Relaxed structures from a DFT study of these cases:
- a 2-atom Mg cluster on θ-TaN(0001), with a full layer of NH in the places of the next N
- a single Mg adatom on θ-TaN(0001), with a full layer of NH in the places of the next N
- a 3-atom Mg cluster on θ-TaN(0001), with a full layer of NH in the places of the next N
- a 4-atom Mg cluster on θ-TaN(0001), with a full layer of NH in the places of the next N

They can include metastable forms and reference structures, such as a clean host or a free molecule. Learned potentials proposed many of the starting structures, and made any amorphous part.

A slab (H12MgN48Ta48, net moment 0.4 μB), relaxed in PBEsol with the first 36 atoms held:
109
Lattice="10.1499 0 0 -5.0749 8.79 0 0 0 29.4" pbc="T T F"
Ta 0 0 2
Ta 5.075 0 2
Ta 2.537 1.465 2
Ta 7.612 1.465 2
Ta 0 2.93 2
Ta 5.075 2.93 2
Ta -2.538 4.395 2
Ta 2.537 4.395 2
Ta 0 5.86 2
Ta 5.075 5.86 2
Ta -2.538 7.325 2
Ta 2.537 7.325 2
N 3.383 0 3.44
N 8.458 0 3.44
N 0.846 1.465 3.44
N 5.921 1.465 3.44
N -1.692 2.93 3.44
N 3.383 2.93 3.44
N 0.846 4.395 3.44
N 5.921 4.395 3.44
N -1.692 5.86 3.44
N 3.383 5.86 3.44
N -4.229 7.325 3.44
N 0.846 7.325 3.44
Ta 0 0 4.88
Ta 5.075 0 4.88
Ta 2.537 1.465 4.88
Ta 7.612 1.465 4.88
Ta 0 2.93 4.88
Ta 5.075 2.93 4.88
Ta -2.538 4.395 4.88
Ta 2.537 4.395 4.88
Ta 0 5.86 4.88
Ta 5.075 5.86 4.88
Ta -2.538 7.325 4.88
Ta 2.537 7.325 4.88
N 3.384 0.002 6.309
N 8.458 0 6.308
N 0.847 1.465 6.31
N 5.919 1.465 6.31
N -1.692 2.93 6.308
N 3.384 2.929 6.309
N 0.845 4.395 6.308
N 5.92 4.394 6.31
N -1.692 5.86 6.308
N 3.383 5.86 6.308
N -4.23 7.325 6.308
N 0.845 7.326 6.31
Ta 0.002 -0.001 7.757
Ta 5.073 0.002 7.762
Ta 2.54 1.465 7.762
Ta 7.612 1.465 7.755
Ta 0.002 2.931 7.757
Ta 5.073 2.928 7.762
Ta 2.537 4.395 7.755
Ta 7.611 4.393 7.757
Ta -0.002 5.862 7.757
Ta 5.073 5.858 7.757
Ta -2.538 7.325 7.755
Ta 2.537 7.327 7.757
N 3.383 0.001 9.166
N 8.462 0.005 9.157
N 0.857 1.465 9.165
N 5.92 1.465 9.166
N -1.688 2.925 9.157
N 3.383 2.929 9.166
N 0.848 4.401 9.157
N 5.915 4.385 9.165
N -1.698 5.859 9.157
N 3.377 5.861 9.157
N 0.84 7.335 9.165
N 5.923 7.319 9.157
Ta 0.005 -0.001 10.613
Ta 2.522 1.465 10.636
Ta 7.615 1.465 10.601
Ta 0.005 2.931 10.612
Ta 5.083 2.943 10.636
Ta 2.536 4.397 10.6
Ta 7.61 4.39 10.613
Ta -0.003 5.864 10.613
Ta 5.072 5.856 10.612
Ta -2.539 7.323 10.6
Ta 2.535 7.33 10.613
Ta 0.008 8.777 10.636
N 8.459 0.001 11.846
N -1.691 2.929 11.846
N 0.846 4.396 11.845
N -1.693 5.86 11.846
N 3.382 5.86 11.845
N -4.229 7.324 11.845
N 0.826 1.465 11.858
N 5.924 1.465 11.949
N 3.381 2.934 11.949
N 5.93 4.412 11.858
N 0.855 7.308 11.858
N -1.694 8.786 11.949
H 6.585 1.465 12.744
H 3.051 3.506 12.745
H -2.024 8.215 12.745
H 0.801 1.465 12.878
H -1.655 2.944 12.866
H 0.815 4.42 12.866
H 5.943 4.433 12.878
H -1.698 5.821 12.866
H 3.377 5.899 12.866
H 0.868 7.287 12.878
H 5.89 7.3 12.866
H 3.42 8.776 12.866
Mg 4.229 1.465 13.076

A slab (H12MgN48Ta48, net moment 2.8 μB), relaxed in r2SCAN+rVV10 with the first 36 atoms held:
109
Lattice="10.1499 0 0 -5.0749 8.79 0 0 0 29.4" pbc="T T F"
Ta 0 0 2
Ta 5.075 0 2
Ta 2.537 1.465 2
Ta 7.612 1.465 2
Ta 0 2.93 2
Ta 5.075 2.93 2
Ta -2.538 4.395 2
Ta 2.537 4.395 2
Ta 0 5.86 2
Ta 5.075 5.86 2
Ta -2.538 7.325 2
Ta 2.537 7.325 2
N 3.383 0 3.44
N 8.458 0 3.44
N 0.846 1.465 3.44
N 5.921 1.465 3.44
N -1.692 2.93 3.44
N 3.383 2.93 3.44
N 0.846 4.395 3.44
N 5.921 4.395 3.44
N -1.692 5.86 3.44
N 3.383 5.86 3.44
N -4.229 7.325 3.44
N 0.846 7.325 3.44
Ta 0 0 4.88
Ta 5.075 0 4.88
Ta 2.537 1.465 4.88
Ta 7.612 1.465 4.88
Ta 0 2.93 4.88
Ta 5.075 2.93 4.88
Ta -2.538 4.395 4.88
Ta 2.537 4.395 4.88
Ta 0 5.86 4.88
Ta 5.075 5.86 4.88
Ta -2.538 7.325 4.88
Ta 2.537 7.325 4.88
N 3.384 0.001 6.315
N 8.458 0 6.314
N 0.847 1.465 6.315
N 5.919 1.465 6.315
N -1.691 2.93 6.313
N 3.384 2.929 6.315
N 0.845 4.395 6.314
N 5.92 4.394 6.316
N -1.692 5.86 6.314
N 3.383 5.86 6.314
N 0.845 7.326 6.316
N 5.92 7.325 6.313
Ta 0.003 0 7.768
Ta 5.073 0.003 7.774
Ta 2.54 1.464 7.773
Ta 7.612 1.466 7.767
Ta 0.002 2.931 7.768
Ta 5.074 2.927 7.773
Ta 2.538 4.394 7.767
Ta 7.611 4.392 7.768
Ta -0.003 5.862 7.768
Ta 5.073 5.858 7.768
Ta -2.538 7.326 7.767
Ta 2.537 7.328 7.768
N 3.383 -0.001 9.182
N 8.461 0.005 9.174
N 0.857 1.466 9.181
N 5.921 1.464 9.182
N -1.688 2.926 9.173
N 3.383 2.93 9.181
N 0.848 4.399 9.175
N 5.914 4.386 9.181
N -1.698 5.86 9.174
N 3.378 5.86 9.175
N 0.84 7.335 9.183
N 5.923 7.32 9.173
Ta 0.009 0.005 10.637
Ta 7.615 1.468 10.625
Ta 0.007 2.927 10.637
Ta 2.543 4.385 10.624
Ta 7.604 4.389 10.637
Ta -0.014 5.868 10.636
Ta 5.073 5.853 10.637
Ta -2.541 7.324 10.625
Ta 2.537 7.341 10.636
Ta 2.523 1.464 10.66
Ta 5.083 2.942 10.66
Ta 0.007 8.777 10.66
N 8.461 0.001 11.87
N 0.827 1.467 11.886
N -1.689 2.933 11.871
N 0.85 4.405 11.866
N 5.928 4.412 11.886
N -1.694 5.858 11.87
N 3.373 5.861 11.866
N 0.86 7.3 11.881
N 5.916 7.324 11.871
N 5.924 1.463 11.981
N 3.381 2.933 11.979
N -1.692 8.786 11.981
H 6.558 1.465 12.784
H 3.069 3.475 12.789
H -2.011 8.238 12.784
H 0.795 1.466 12.897
H -1.654 2.95 12.884
H 0.828 4.434 12.879
H 5.945 4.44 12.897
H -1.683 5.82 12.882
H 3.358 5.895 12.879
H 0.883 7.26 12.892
H 5.884 7.302 12.884
H 3.413 8.763 12.882
Mg 4.23 1.464 13.117

A slab (H12MgN48Ta48, net moment 0.5 μB), relaxed in RPBE with the first 36 atoms held:
109
Lattice="10.1499 0 0 -5.0749 8.79 0 0 0 29.4" pbc="T T F"
Ta 0 0 2
Ta 5.075 0 2
Ta 2.537 1.465 2
Ta 7.612 1.465 2
Ta 0 2.93 2
Ta 5.075 2.93 2
Ta -2.538 4.395 2
Ta 2.537 4.395 2
Ta 0 5.86 2
Ta 5.075 5.86 2
Ta -2.538 7.325 2
Ta 2.537 7.325 2
N 3.383 0 3.44
N 8.458 0 3.44
N 0.846 1.465 3.44
N 5.921 1.465 3.44
N -1.692 2.93 3.44
N 3.383 2.93 3.44
N 0.846 4.395 3.44
N 5.921 4.395 3.44
N -1.692 5.86 3.44
N 3.383 5.86 3.44
N -4.229 7.325 3.44
N 0.846 7.325 3.44
Ta 0 0 4.88
Ta 5.075 0 4.88
Ta 2.537 1.465 4.88
Ta 7.612 1.465 4.88
Ta 0 2.93 4.88
Ta 5.075 2.93 4.88
Ta -2.538 4.395 4.88
Ta 2.537 4.395 4.88
Ta 0 5.86 4.88
Ta 5.075 5.86 4.88
Ta -2.538 7.325 4.88
Ta 2.537 7.325 4.88
N 3.384 0.001 6.337
N 8.458 0 6.334
N 0.847 1.465 6.337
N 5.919 1.465 6.337
N -1.692 2.93 6.334
N 3.384 2.929 6.337
N 0.845 4.395 6.334
N 5.92 4.394 6.337
N -1.692 5.86 6.334
N 3.383 5.86 6.334
N -4.23 7.325 6.335
N 0.845 7.326 6.337
Ta 0.002 0 7.812
Ta 5.073 0.002 7.819
Ta 2.54 1.465 7.819
Ta 7.612 1.465 7.811
Ta 0.002 2.93 7.812
Ta 5.073 2.928 7.819
Ta 2.537 4.395 7.811
Ta 7.611 4.393 7.812
Ta -0.002 5.862 7.812
Ta 5.073 5.858 7.812
Ta -2.538 7.325 7.811
Ta 2.536 7.327 7.812
N 3.383 0.001 9.249
N 8.462 0.005 9.239
N 0.858 1.465 9.248
N 5.92 1.465 9.249
N -1.688 2.925 9.239
N 3.383 2.929 9.249
N 0.848 4.401 9.239
N 5.914 4.384 9.248
N -1.698 5.859 9.239
N 3.377 5.861 9.239
N 0.839 7.336 9.248
N 5.923 7.319 9.239
Ta 0.006 -0.001 10.724
Ta 7.615 1.465 10.712
Ta 0.006 2.931 10.724
Ta 2.536 4.397 10.712
Ta 7.61 4.39 10.724
Ta -0.004 5.865 10.724
Ta 5.071 5.855 10.724
Ta -2.539 7.323 10.712
Ta 2.535 7.33 10.724
Ta 2.523 1.465 10.755
Ta 5.082 2.942 10.755
Ta 0.007 8.778 10.755
N 8.46 0 11.981
N 0.824 1.465 11.997
N -1.69 2.93 11.981
N 0.845 4.397 11.981
N 5.931 4.413 11.997
N -1.693 5.859 11.981
N 3.382 5.861 11.981
N 0.856 7.307 11.997
N 5.92 7.323 11.981
N 5.927 1.465 12.098
N 3.38 2.936 12.098
N -1.695 8.784 12.098
H 6.566 1.465 12.903
H 3.061 3.489 12.904
H -2.014 8.231 12.904
H 0.794 1.465 13.014
H -1.658 2.943 12.999
H 0.817 4.418 12.999
H 5.946 4.439 13.014
H -1.698 5.824 12.999
H 3.377 5.896 12.999
H 0.871 7.281 13.014
H 5.892 7.302 12.999
H 3.417 8.777 12.999
Mg 4.229 1.465 13.274

A slab (H12Mg2N48Ta48), relaxed in PBEsol with the first 36 atoms held:
110
Lattice="10.1499 0 0 -5.0749 8.79 0 0 0 29.4" pbc="T T F"
Ta 0 0 2
Ta 5.075 0 2
Ta 2.537 1.465 2
Ta 7.612 1.465 2
Ta 0 2.93 2
Ta 5.075 2.93 2
Ta -2.538 4.395 2
Ta 2.537 4.395 2
Ta 0 5.86 2
Ta 5.075 5.86 2
Ta -2.538 7.325 2
Ta 2.537 7.325 2
N 3.383 0 3.44
N 8.458 0 3.44
N 0.846 1.465 3.44
N 5.921 1.465 3.44
N -1.692 2.93 3.44
N 3.383 2.93 3.44
N 0.846 4.395 3.44
N 5.921 4.395 3.44
N -1.692 5.86 3.44
N 3.383 5.86 3.44
N -4.229 7.325 3.44
N 0.846 7.325 3.44
Ta 0 0 4.88
Ta 5.075 0 4.88
Ta 2.537 1.465 4.88
Ta 7.612 1.465 4.88
Ta 0 2.93 4.88
Ta 5.075 2.93 4.88
Ta -2.538 4.395 4.88
Ta 2.537 4.395 4.88
Ta 0 5.86 4.88
Ta 5.075 5.86 4.88
Ta -2.538 7.325 4.88
Ta 2.537 7.325 4.88
N 3.383 0.003 6.31
N 8.458 -0.001 6.307
N 0.848 1.466 6.31
N 5.92 1.464 6.309
N -1.69 2.931 6.31
N 3.382 2.929 6.309
N 0.845 4.394 6.309
N 5.921 4.394 6.309
N -1.692 5.859 6.307
N 3.382 5.86 6.309
N -4.23 7.325 6.307
N 0.845 7.327 6.31
Ta 0.002 -0.001 7.754
Ta 5.073 0.003 7.761
Ta 2.539 1.468 7.761
Ta 7.616 1.463 7.756
Ta 0.003 2.93 7.761
Ta 5.074 2.927 7.757
Ta -2.536 4.393 7.756
Ta 2.535 4.393 7.757
Ta -0.004 5.862 7.755
Ta 5.072 5.856 7.756
Ta -2.54 7.327 7.754
Ta 2.535 7.325 7.756
N 3.377 0.012 9.171
N 8.464 -0.001 9.159
N 0.859 1.465 9.171
N 5.926 1.461 9.166
N -1.679 2.923 9.167
N 3.385 2.933 9.167
N 0.84 4.398 9.166
N 5.919 4.383 9.162
N -1.695 5.865 9.159
N 3.374 5.853 9.162
N 0.834 7.333 9.167
N 5.918 7.321 9.159
Ta 0.001 0.002 10.6
Ta 2.534 1.46 10.643
Ta 7.62 1.461 10.606
Ta -0.017 2.928 10.641
Ta 5.093 2.926 10.613
Ta 2.524 4.409 10.613
Ta 7.612 4.391 10.614
Ta -0.007 5.865 10.606
Ta 5.073 5.857 10.614
Ta -2.537 7.327 10.6
Ta 2.534 7.323 10.614
Ta 0.006 8.774 10.641
N -1.697 5.859 11.848
N -4.226 7.33 11.843
N 3.385 8.785 11.848
N 0.843 1.465 11.944
N 8.435 2.929 11.865
N 5.923 4.406 11.854
N 3.391 5.868 11.854
N 0.856 7.305 11.865
N -1.69 8.788 11.944
N 5.899 1.467 11.958
N 3.426 3.005 11.979
N 0.858 4.377 11.958
H 6.604 1.49 12.713
H 3.811 3.672 12.675
H 0.525 5 12.714
H 0.578 0.898 12.766
H -2.049 8.276 12.767
H -1.701 2.953 12.886
H 5.98 4.408 12.875
H -1.738 5.846 12.869
H 3.364 5.919 12.875
H 0.87 7.328 12.886
H 5.89 7.273 12.863
H 3.393 8.743 12.869
Mg 4.22 1.434 13.177
Mg 1.668 2.907 13.177

A slab (H12Mg2N48Ta48), relaxed in PBEsol with the first 36 atoms held:
110
Lattice="10.1499 0 0 -5.0749 8.79 0 0 0 29.4" pbc="T T F"
Ta 0 0 2
Ta 5.075 0 2
Ta 2.537 1.465 2
Ta 7.612 1.465 2
Ta 0 2.93 2
Ta 5.075 2.93 2
Ta -2.538 4.395 2
Ta 2.537 4.395 2
Ta 0 5.86 2
Ta 5.075 5.86 2
Ta -2.538 7.325 2
Ta 2.537 7.325 2
N 3.383 0 3.44
N 8.458 0 3.44
N 0.846 1.465 3.44
N 5.921 1.465 3.44
N -1.692 2.93 3.44
N 3.383 2.93 3.44
N 0.846 4.395 3.44
N 5.921 4.395 3.44
N -1.692 5.86 3.44
N 3.383 5.86 3.44
N -4.229 7.325 3.44
N 0.846 7.325 3.44
Ta 0 0 4.88
Ta 5.075 0 4.88
Ta 2.537 1.465 4.88
Ta 7.612 1.465 4.88
Ta 0 2.93 4.88
Ta 5.075 2.93 4.88
Ta -2.538 4.395 4.88
Ta 2.537 4.395 4.88
Ta 0 5.86 4.88
Ta 5.075 5.86 4.88
Ta -2.538 7.325 4.88
Ta 2.537 7.325 4.88
N 8.458 0.001 6.309
N 0.845 1.466 6.308
N 5.921 1.463 6.31
N 3.383 2.931 6.307
N 8.458 2.929 6.31
N 0.845 4.395 6.309
N 5.92 4.396 6.308
N -1.692 5.861 6.309
N 3.383 5.861 6.309
N -4.228 7.324 6.31
N 0.845 7.326 6.309
N -1.69 8.789 6.31
Ta 0.003 0.002 7.756
Ta 2.54 1.465 7.754
Ta 7.611 1.461 7.761
Ta -0.003 2.93 7.756
Ta 5.073 2.928 7.754
Ta 2.535 4.399 7.756
Ta 7.609 4.393 7.756
Ta -0.002 5.862 7.757
Ta 5.076 5.862 7.756
Ta -2.534 7.324 7.761
Ta 2.537 7.327 7.757
Ta 0.002 8.787 7.761
N 3.397 0 9.171
N 8.463 0.004 9.167
N 0.852 1.465 9.159
N 5.914 1.453 9.171
N 3.381 2.934 9.159
N 8.446 2.923 9.168
N 0.836 4.402 9.163
N 5.917 4.39 9.159
N -1.697 5.857 9.167
N 3.382 5.872 9.163
N -4.217 7.332 9.168
N 0.847 7.323 9.168
Ta 0.008 0.004 10.607
Ta 5.072 0.005 10.642
Ta 2.538 1.464 10.601
Ta 7.618 1.482 10.641
Ta -0.003 2.933 10.615
Ta 5.076 2.929 10.601
Ta 2.536 4.398 10.616
Ta 7.605 4.39 10.607
Ta -0.015 5.847 10.614
Ta 5.074 5.865 10.615
Ta -2.554 7.329 10.641
Ta 2.557 7.332 10.614
N 0.848 1.471 11.849
N 3.386 2.925 11.844
N 5.915 4.397 11.849
N 5.922 1.465 11.946
N -1.681 2.95 11.866
N 0.855 4.387 11.856
N 3.387 5.849 11.856
N 5.898 7.326 11.866
N -1.692 8.789 11.946
N 8.436 -0.001 11.958
N -1.68 5.879 11.958
N 0.888 7.252 11.986
H 1.291 6.558 12.644
H -2.015 5.25 12.708
H 4.073 8.764 12.708
H 3.118 0.574 12.762
H 5.554 1.983 12.761
H 0.854 1.509 12.87
H -1.67 2.923 12.887
H 3.353 2.979 12.864
H 0.824 4.331 12.876
H 5.875 4.407 12.87
H 3.447 5.845 12.877
H 5.912 7.301 12.887
Mg 6.76 0.03 13.177
Mg -0.868 7.345 13.177

A slab (H12Mg2N48Ta48, net moment 0.4 μB), relaxed in PBEsol with the first 36 atoms held:
110
Lattice="10.1499 0 0 -5.0749 8.79 0 0 0 29.4" pbc="T T F"
Ta 0 0 2
Ta 5.075 0 2
Ta 2.537 1.465 2
Ta 7.612 1.465 2
Ta 0 2.93 2
Ta 5.075 2.93 2
Ta -2.538 4.395 2
Ta 2.537 4.395 2
Ta 0 5.86 2
Ta 5.075 5.86 2
Ta -2.538 7.325 2
Ta 2.537 7.325 2
N 3.383 0 3.44
N 8.458 0 3.44
N 0.846 1.465 3.44
N 5.921 1.465 3.44
N -1.692 2.93 3.44
N 3.383 2.93 3.44
N 0.846 4.395 3.44
N 5.921 4.395 3.44
N -1.692 5.86 3.44
N 3.383 5.86 3.44
N -4.229 7.325 3.44
N 0.846 7.325 3.44
Ta 0 0 4.88
Ta 5.075 0 4.88
Ta 2.537 1.465 4.88
Ta 7.612 1.465 4.88
Ta 0 2.93 4.88
Ta 5.075 2.93 4.88
Ta -2.538 4.395 4.88
Ta 2.537 4.395 4.88
Ta 0 5.86 4.88
Ta 5.075 5.86 4.88
Ta -2.538 7.325 4.88
Ta 2.537 7.325 4.88
N 3.383 0 6.308
N 8.459 0.001 6.309
N 0.844 1.465 6.309
N 5.922 1.465 6.31
N -1.691 2.929 6.309
N 3.383 2.93 6.308
N 0.845 4.394 6.31
N 5.92 4.395 6.308
N -1.692 5.861 6.308
N 3.383 5.86 6.308
N -4.23 7.326 6.31
N 0.845 7.325 6.308
Ta -0.002 0.002 7.762
Ta 5.077 -0.001 7.757
Ta 2.537 1.465 7.755
Ta 7.615 1.465 7.762
Ta -0.001 2.928 7.762
Ta 5.077 2.931 7.757
Ta -2.538 4.395 7.755
Ta 2.537 4.393 7.757
Ta -0.002 5.858 7.757
Ta 5.073 5.862 7.757
Ta -2.538 7.327 7.757
Ta 2.537 7.325 7.755
N 3.387 0.004 9.157
N 8.458 0 9.166
N 0.846 1.465 9.166
N 5.933 1.465 9.165
N -1.692 2.93 9.166
N 3.387 2.926 9.157
N 0.84 4.385 9.165
N 5.922 4.401 9.157
N -1.698 5.861 9.157
N 3.377 5.859 9.157
N -4.235 7.335 9.165
N 0.847 7.32 9.157
Ta 5.08 0 10.613
Ta 2.54 1.465 10.599
Ta 7.597 1.465 10.635
Ta 0.007 2.943 10.635
Ta 5.08 2.93 10.613
Ta -2.539 4.397 10.599
Ta 2.535 4.391 10.613
Ta -0.003 5.856 10.613
Ta 5.072 5.864 10.613
Ta -2.54 7.33 10.613
Ta 2.536 7.323 10.599
Ta -5.068 8.777 10.635
N 3.384 0.001 11.845
N 3.384 2.929 11.845
N 5.921 4.396 11.845
N -1.693 5.86 11.845
N 3.382 5.86 11.845
N 0.846 7.324 11.845
N 0.852 1.465 11.941
N 5.902 1.465 11.858
N -1.695 2.936 11.941
N 0.855 4.411 11.858
N -4.22 7.309 11.858
N 3.38 8.784 11.941
H 1.489 1.465 12.755
H -2.012 3.486 12.756
H 3.063 8.235 12.756
H 5.878 1.465 12.879
H 3.42 2.945 12.866
H 0.867 4.432 12.879
H 5.89 4.42 12.866
H 3.377 5.821 12.866
H -1.698 5.899 12.866
H -4.208 7.288 12.879
H 0.815 7.301 12.866
H -1.655 8.776 12.866
Mg -0.846 1.465 13.09
Mg 9.287 1.467 16.168

A slab (H12Mg2N48Ta48, net moment 0.4 μB), relaxed in PBEsol with the first 36 atoms held:
110
Lattice="10.1499 0 0 -5.0749 8.79 0 0 0 29.4" pbc="T T F"
Ta 0 0 2
Ta 5.075 0 2
Ta 2.537 1.465 2
Ta 7.612 1.465 2
Ta 0 2.93 2
Ta 5.075 2.93 2
Ta -2.538 4.395 2
Ta 2.537 4.395 2
Ta 0 5.86 2
Ta 5.075 5.86 2
Ta -2.538 7.325 2
Ta 2.537 7.325 2
N 3.383 0 3.44
N 8.458 0 3.44
N 0.846 1.465 3.44
N 5.921 1.465 3.44
N -1.692 2.93 3.44
N 3.383 2.93 3.44
N 0.846 4.395 3.44
N 5.921 4.395 3.44
N -1.692 5.86 3.44
N 3.383 5.86 3.44
N -4.229 7.325 3.44
N 0.846 7.325 3.44
Ta 0 0 4.88
Ta 5.075 0 4.88
Ta 2.537 1.465 4.88
Ta 7.612 1.465 4.88
Ta 0 2.93 4.88
Ta 5.075 2.93 4.88
Ta -2.538 4.395 4.88
Ta 2.537 4.395 4.88
Ta 0 5.86 4.88
Ta 5.075 5.86 4.88
Ta -2.538 7.325 4.88
Ta 2.537 7.325 4.88
N 3.383 0 6.308
N 8.457 0.001 6.31
N 0.846 1.465 6.308
N 5.921 1.466 6.31
N 3.385 2.93 6.31
N 8.456 2.93 6.31
N 0.846 4.395 6.308
N 5.921 4.394 6.31
N -1.693 5.859 6.31
N 3.383 5.86 6.308
N -4.229 7.326 6.308
N 0.846 7.324 6.308
Ta -0.001 0.002 7.757
Ta 5.075 0 7.756
Ta 2.54 1.464 7.757
Ta 7.611 1.467 7.762
Ta 0 2.93 7.756
Ta 5.077 2.93 7.762
Ta 2.54 4.396 7.757
Ta 7.611 4.393 7.762
Ta -0.001 5.858 7.757
Ta 5.075 5.86 7.756
Ta -2.539 7.323 7.757
Ta 2.536 7.327 7.757
N 8.452 0.011 9.165
N 0.849 1.469 9.157
N 5.92 1.465 9.166
N -1.692 2.93 9.166
N 3.395 2.93 9.165
N 0.849 4.391 9.157
N 5.92 4.395 9.166
N -1.698 5.849 9.165
N 3.385 5.866 9.157
N 0.84 7.324 9.157
N 5.915 7.326 9.157
N -1.69 8.785 9.157
Ta -0.002 0.004 10.613
Ta 2.542 1.465 10.613
Ta 7.619 1.452 10.635
Ta 0.002 2.93 10.599
Ta 5.06 2.93 10.635
Ta -2.53 4.408 10.636
Ta 2.542 4.395 10.613
Ta -0.002 5.856 10.613
Ta 5.073 5.862 10.599
Ta -2.54 7.321 10.613
Ta 2.534 7.329 10.613
Ta -0.002 8.788 10.599
N 0.846 1.466 11.845
N 0.846 4.394 11.845
N 3.384 5.861 11.845
N 0.844 7.325 11.845
N 5.919 7.325 11.845
N -1.691 8.789 11.845
N 5.917 1.458 11.942
N -1.684 2.93 11.941
N 3.364 2.93 11.858
N 5.917 4.402 11.941
N -1.683 5.876 11.858
N 3.392 8.774 11.858
H 5.602 0.914 12.76
H -1.058 2.93 12.762
H 5.603 4.944 12.762
H 0.881 1.451 12.866
H 3.34 2.93 12.879
H 0.881 4.409 12.866
H -1.67 5.897 12.879
H 3.353 5.884 12.866
H 0.84 7.287 12.866
H -4.235 7.363 12.866
H -1.722 8.766 12.866
H 3.405 8.753 12.879
Mg 6.766 2.93 13.087
Mg 6.772 2.935 16.165

A slab (H12Mg2N48Ta48, net moment 4.6 μB), relaxed in r2SCAN+rVV10 with the first 36 atoms held:
110
Lattice="10.1499 0 0 -5.0749 8.79 0 0 0 29.4" pbc="T T F"
Ta 0 0 2
Ta 5.075 0 2
Ta 2.537 1.465 2
Ta 7.612 1.465 2
Ta 0 2.93 2
Ta 5.075 2.93 2
Ta -2.538 4.395 2
Ta 2.537 4.395 2
Ta 0 5.86 2
Ta 5.075 5.86 2
Ta -2.538 7.325 2
Ta 2.537 7.325 2
N 3.383 0 3.44
N 8.458 0 3.44
N 0.846 1.465 3.44
N 5.921 1.465 3.44
N -1.692 2.93 3.44
N 3.383 2.93 3.44
N 0.846 4.395 3.44
N 5.921 4.395 3.44
N -1.692 5.86 3.44
N 3.383 5.86 3.44
N -4.229 7.325 3.44
N 0.846 7.325 3.44
Ta 0 0 4.88
Ta 5.075 0 4.88
Ta 2.537 1.465 4.88
Ta 7.612 1.465 4.88
Ta 0 2.93 4.88
Ta 5.075 2.93 4.88
Ta -2.538 4.395 4.88
Ta 2.537 4.395 4.88
Ta 0 5.86 4.88
Ta 5.075 5.86 4.88
Ta -2.538 7.325 4.88
Ta 2.537 7.325 4.88
N 8.457 0 6.315
N 0.846 1.465 6.313
N 5.921 1.463 6.317
N 3.383 2.93 6.313
N 8.457 2.929 6.315
N 0.845 4.396 6.315
N 5.92 4.395 6.313
N -1.692 5.861 6.315
N 3.383 5.861 6.315
N -4.228 7.325 6.316
N 0.845 7.326 6.316
N -1.69 8.789 6.317
Ta 0.002 0.001 7.767
Ta 2.539 1.465 7.766
Ta 7.611 1.462 7.772
Ta -0.002 2.93 7.767
Ta 5.073 2.928 7.766
Ta 2.535 4.398 7.768
Ta 7.61 4.394 7.767
Ta -0.002 5.861 7.771
Ta 5.076 5.862 7.767
Ta -2.535 7.324 7.772
Ta 2.537 7.327 7.771
Ta 0.002 8.786 7.774
N 3.396 -0.001 9.188
N 8.461 0.002 9.183
N 0.852 1.465 9.175
N 5.915 1.453 9.188
N 3.381 2.933 9.174
N 8.447 2.922 9.183
N 0.837 4.403 9.18
N 5.917 4.389 9.175
N -1.695 5.859 9.183
N 3.38 5.872 9.18
N -4.217 7.33 9.183
N 0.846 7.324 9.19
Ta 0.005 0.004 10.629
Ta 2.539 1.464 10.624
Ta -0.002 2.931 10.635
Ta 5.075 2.928 10.624
Ta 2.535 4.399 10.639
Ta 7.606 4.392 10.629
Ta -0.009 5.844 10.644
Ta 5.075 5.862 10.635
Ta 2.556 7.325 10.644
Ta 5.069 0.011 10.662
Ta 7.622 1.484 10.663
Ta -2.559 7.326 10.663
N 0.849 1.469 11.875
N 3.386 2.925 11.874
N -1.681 2.951 11.889
N 0.853 4.385 11.885
N 5.915 4.394 11.875
N 3.388 5.849 11.885
N 5.897 7.326 11.889
N 8.448 0.001 12.002
N 5.924 1.46 11.988
N -1.688 5.869 12.002
N -1.69 8.785 11.988
N 0.885 7.257 12.085
H 1.313 6.515 12.649
H -2.031 5.243 12.736
H 4.087 8.776 12.736
H 3.095 0.592 12.767
H 5.552 2.011 12.767
H 0.855 1.513 12.887
H -1.662 2.931 12.902
H 3.347 2.992 12.884
H 0.827 4.304 12.895
H 5.874 4.411 12.887
H 3.472 5.83 12.895
H 5.905 7.3 12.902
Mg 6.784 0.04 13.157
Mg -0.889 7.33 13.157
